Simulation summary

## monoclinic CaPt2Si3 (space group C2/m)
r2SCAN results
intensity reflection coefficient at 450 nm: 49 %
intensity reflection coefficient at 550 nm: 53 %
intensity reflection coefficient at 633 nm: 56 %
intensity reflection coefficient at 650 nm: 56 %

## orthorhombic LaSb3O9 (space group Cmcm)
r2SCAN results
shear elastic modulus: 61.8 GPa
modulus of elasticity in tension: 163 GPa
Poisson's ratio ν: 0.32
mass density: 6.25 g cm⁻³
bulk modulus of elasticity: 150 GPa
universal anisotropy index (5G_V/G_R + K_V/K_R − 6): 2.8